Simulation summary

We ran r2SCAN on HSE06 geometries on a nearest-neighbor Sn_Si–Te_Si pair in diamond cubic Si (charge +1, spin 1/2, about C3v symmetry, nucleus: Si with 4 Si at 2.35 to 2.36 Å, 4.47 Å from the atom with the most spin, mean of 3 alike) (remark: probably depends on the cell's size) and found that its Voronoi spin population of the atom is 0.002 electrons. When the ligand transfer Cl* + SiI(CH3)3 → I* + SiCl(CH3)3, which hands I to a top Ni atom (originally bonded to 5 Cl) on (10-14) facet of NiCl2 (1.44 nm² cell) is calculated with RPBE//r2SCAN+rVV10 (remark: not checked against measurements), the E_ads of the reactant prior to reaction (more negative = stronger binding) is 0.13 eV, the reaction energy from the separated reactants to the separated products is -0.22 eV and the reaction energy from the separated reactants to the adsorbed products, before desorption is 0.78 eV. When the aqueous cleavage of the Hf-O bond of Hf(OH)3-OAl(OH)2(H2O) (a cluster model of doped or mixed HfO2) by F⁻ (3 further explicit waters, etchant at 1 mol/L, a path on which the metal first binds the new group) is calculated with ωB97M-V/C-PCM//B3LYP-D4 (remark: this method missed its lab check; the change with temperature is unreliable; the metal has fewer neighbors than in many solids, so may react far more easily than its film; the metal may hold too few waters; ωB97M-V's barriers on metals are below measured ones; forms with a further bridge, which can be much lower, were left out), the log10 of the Eyring rate constant per bond (s⁻¹) at 80 °C and 1 M etchant is 5.0. We ran hybrid DFT (HSE06) on a nearest-neighbor Hf_Si–Sn_Si pair in quartz (SiO2) (space group P3221, No. 154) (charge +1, spin 1/2, about C1 symmetry, nucleus: Sn with 4 O at 1.90 to 2.01 Å, part of the defect, 2.01 Å from the atom with the most spin) and found that its Voronoi spin population of the atom is -0.008 electrons, its s-orbital spin population in the atom's PAW sphere is -0.009 electrons, its l = 1 component of the spin population in the atom's PAW sphere is -0.013 electrons, its integrated d spin density inside the atomic PAW sphere is 0.008 electrons and its f-orbital spin population in the atom's PAW sphere is 0.004 electrons. We ran DFT (PBEsol) on the Lomer dislocation in Al (space group Fm-3m, No. 225) (Burgers vector 1/2⟨110⟩, line along ⟨110⟩, glide plane (001), core structure: compact, dipole array with cores 42 Å apart) (remark: not checked against measurements) and found that its dislocation line energy (core + elastic) is 0.692 eV/Å and its excess volume per unit length, ΔV/L is 6.8 Å³/Å. We ran hybrid DFT (HSE06) on the point defect Ni_i in α-Al2O3 (space group R-3c, No. 167) (net spin 1 μB at charge -1 and 0 μB at charge -2) (remark: one charge is never the lowest (negative U); one vibration describes it poorly; such barriers missed their lab check, and real ones can be far lower) and found that its classical electron capture barrier at charge -1 from the configuration coordinate diagram is 0.13 eV. When the reaction Cl* + H* → HCl(g) (recombinative desorption) at two bonded surface atoms (In-Cl and P-H) on otherwise clean InP(111)A-(2×2) (1.80 nm² cell) is calculated with transition-state theory on r2SCAN+rVV10 (remark: this method missed its lab check on barriers; the products lie above the transition state), the log10(k/s⁻¹) at 400 °C is 4.6, the log10(k/s⁻¹) at 550 °C is 6.1 and the log10(k/s⁻¹) at 700 °C is 7.2. When the gas-phase protolysis Si(CH3)(OH)3 + H2O → Si(OH)4 + CH4 is calculated with PW6B95-D3(BJ)//ωB97X-D3(BJ), the enthalpy of reaction at 298 K is -115.2 kJ/mol. When O_i in a-InGaZnO4 (quench rate 270 K/ps) (at a site where it rests at charge 0 as a peroxide ion, with O bonded to Zn at 2.00 Å, In at 2.09 Å, and O bonded to In at 2.12 Å, Zn at 2.27 Å, Zn at 2.32 Å) is calculated with HISS (remark: a learned potential made the glass; not checked against measurements, and a related check on crystals missed; a single hole may be bound too weakly; one site in one model; includes a lasting rearrangement of the glass), the E_CBM - E(1-/2-) is 1.80 eV and the E(1-/2-) - E_VBM is 1.34 eV. When a nearest-neighbor F_O–F_i pair in monoclinic ZrO2 (charge -1, spin 1/2, on the O site with 3 Zr at a mean 2.09 Å, about C1 symmetry, nucleus: Zr with 7 O at 2.07 to 2.32 Å, 3.37 Å from the atom with the most spin) is calculated with r2SCAN on HSE06 geometries (remark: hardly checked against measurements for such a metal; much of the isotropic part may be the PAW potential's error; the isotropic part is numerically unsure by about 3 MHz; the orbital term is left out, and may be large; the isotropic part lacks core polarization; in a test radical the isotropic part was over 25% off the all-electron value), the a_iso(⁹¹Zr) is 17.4 MHz. When a neutral O atom on As's site in clean (110)-oriented AlAs surface (1.36 nm² cell) is calculated with RPBE//r2SCAN+rVV10 (remark: r2SCAN+rVV10 missed its lab check; includes a rearrangement of the surface; the dopant has lost some of that site's bonds), the segregation energy, 6th atomic layer → first (top) atomic layer (negative = favourable) is -1.08 eV, the segregation energy from the sixth atomic layer to the second atomic layer, negative if favourable is -0.78 eV, the ΔE_seg(L6→L3), negative for favourable segregation is 0.03 eV and the energy of the atom in the fourth layer relative to the sixth layer is -0.24 eV. We ran r2SCAN+rVV10 on Ge- and Ce-codoped o-Hf0.5Zr0.5O2 (Pca2₁), Ge at 6.25% and Ce at 6.25% of the cation sublattice (stress-free, one quasi-random Hf14Zr14Ge2Ce2O64 cell, uniform polarization reversal with the polar and spacer layers swapping roles) (remark: not checked against measurements) and found that its ΔE(reversed − initial), same dopant site occupancy is -8.3 meV per formula unit and its ferroelectric polarization P_s along c, half of the total reversal 2P_s is 42.3 μC/cm². When adsorbed NH3 on Mo(321) with preadsorbed C6H6 at 1.2 per nm² (1.67 nm² cell) is calculated with rev-vdW-DF2 (remark: this method missed its lab check on clean surfaces; the clean surface's cell may differ in width), the adsorption energy relative to that on the clean surface (positive = destabilized) is 0.10 eV. When oxygen vacancy near the GeO2/Ge(001) interface (1.9 Å into the amorphous GeO2 from interface 1, at a site bonded to 2 Ge) is calculated with HISS (remark: one site in one model; shallow levels aren't counted), the q for all E_F within the Ge band gap is 0.00 e. We ran DFT (r2SCAN) on Bi on Ta's site in Ta2N (space group P-31m) and found that its net Bader charge of bismuth is 0.01 e, its Bi magnetic moment is 0 μB, its relaxation volume is 9.1 Å^3, its minimum Bi-N distance is 2.38 Å and its minimum Bi-Ta distance is 2.91 Å. When the point defect Ir_i in wurtzite GaN (charge +2, spin 1/2, about Cs symmetry, nucleus: N with 4 Ga at 1.89 to 1.95 Å, 4.05 Å from the atom with the most spin) is calculated with r2SCAN on HSE06 geometries (remark: this charge is never the stable one; in a test radical the isotropic part was over 25% off the all-electron value), the ¹⁴N isotropic hyperfine coupling constant is 9.03 MHz and the axial part b of the ¹⁴N hyperfine interaction (A∥ = a_iso + 2b) is 2.54 MHz. When the reaction B-O + H2S → B-SH + H-O of one molecule with one B-O bond in BPSG with an atomic ratio B:P:Si = 3:2:14 (modeled as Si28B6P4O75) (at one 1.37 Å bond picked for a low transition state, with the attacked B bonded to 3 O, and the leaving O to 1 B and 1 Si at an angle of 127° to the bond) is calculated with r2SCAN+rVV10 (remark: the glass is a bond-switching model), the ΔE_ZPE (free gas + empty glass → pre-reactive complex) is 0.08 eV, the zero-point energy (ZPE) contribution to the transition state energy, referenced to the isolated molecule and the empty glass is -0.01 eV and the ZPE correction to the reaction energy (from the gas-phase molecule and pristine glass) is 0.14 eV. We ran B2GP-PLYP-D3(BJ)//ωB97X-D3(BJ) on the gas-phase dissociative ionization e⁻ + SeH(NEt2) → Se(NEt2) + H⁺ + 2 e⁻ (remark: not checked against measurements) and found that its thermochemical reaction threshold ΔE(0 K) is 16.16 eV. We ran RPBE on r2SCAN geometries on Re migration by the vacancy mechanism in NbB2 (space group P6/mmm) (on Nb's site, paired with a vacancy of Nb) (remark: not checked against measurements; activation energies built on it missed their lab check) and found that its activation energy for migration within the (001) plane is 4.94 eV, its upper bound on the barrier to 3D long-range migration, E_m is 7.54 eV and its energy of the highest solute–vacancy exchange transition state above the lowest-energy solute–vacancy pair is 4.11 eV. We ran HSE06 ΔSCF on a Si atom (bonded to 3 O at 1.61 to 1.63 Å and 1 Si at 2.34 Å; 4.0 Å from the defect's centre; 0.6 Å into the amorphous SiO2 from the interface) at a Si dangling bond (backed by three O) (charge 0; spin moment 1 μB; 1.2 Å into the amorphous SiO2 from the interface) in a stack of model structure 2 for the SiO2-on-Si(111) system (remark: atoms' shifts narrowly missed their lab check; one small model of the interface; the mean of any spin-split line; the frozen core made Si's shifts 12% too large in test molecules) and found that its ΔE_B(Si 2p) relative to the same atom in the defect-free system is 0.01 eV. When one impact of a neutral 50 eV Ar atom on p(2×2) buckled-dimer model of the bare Si0.5Ge0.5(100) surface (incident along the normal, aimed at a point 0.1 Å from the highest Si atom, on a line that passes 0.10 Å from Si 0.9 Å below the top and 1.97 Å from Ge 3.1 Å below the top, slab at 0 K, at the moment of the greatest force on the projectile) is calculated with DFT (r2SCAN) (remark: not checked against measurements; one trajectory, not a mean), the potential energy U, with U = 0 for the slab at rest and the projectile infinitely far away is 23.42 eV. When Al(C2H5)2(Cp)(ads) → Al(C2H5)2(ads) + Cp(ads) on RuAl(110) with Al/Ru termination is calculated with harmonic transition-state theory on RPBE//rev-vdW-DF2 (remark: an adsorbate's ring lies on the surface, and has nearly left its metal), the log10(k_1/s⁻¹), forward step, T = 200 °C is 12.8, the log10(k_1/s⁻¹), forward step, T = 300 °C is 13.1 and the log10(k_1/s⁻¹), forward step, T = 400 °C is 13.1. We ran RPBE//rev-vdW-DF2 on dissociation of adsorbed Si2H6 into SiH3SiH2* and H* on the Ni/Si-terminated (111) surface of NiSi at an EtCp precoverage of 1.9 nm⁻² (1.54 nm² cell) (remark: it binds differently on the clean surface; the clean surface's cell may differ in width; the clean surface's value is doubtful) and found that its change in transition-state energy from the clean surface, with both energies relative to the gas is 0.28 eV. We ran RPBE//r2SCAN+rVV10 on the reaction Ga(OiPr)2* + iPrOH(g) → Ga(OiPr)3* + H* (on O) at a top Ga atom (originally bonded to 3 O) on clean (010)-oriented β-Ga2O3 slab (1.37 nm² cell) (remark: not checked against measurements; a state may be metastable; the surface is metastable, as it has a lower form) and found that its ΔE of ligand uptake is -0.81 eV.